Computed values

Formula & Case & Method & Remark & Energy of the initial state relative to the neutral passivated site alone and a hole at the valence edge of 4H-SiC [eV] \\
\hline
T4-type C adatom (directly above a second-layer C) with a dangling bond backed by three Si, near nitrided SiO$_{2}$ on the polar faces of 4H-SiC & 0.5 Å into the amorphous SiO2 from interface 1, the Si face, (0001), of 4H-SiC against nitrided SiO2, total charge +1, reaction: C-H → bare C + H in a nearby bond & HISS & one path at one site in one model; the bonds that change differ from those named; an end point may not be fully relaxed; the same calculation in HSE06 missed its lab check & -0.16 \\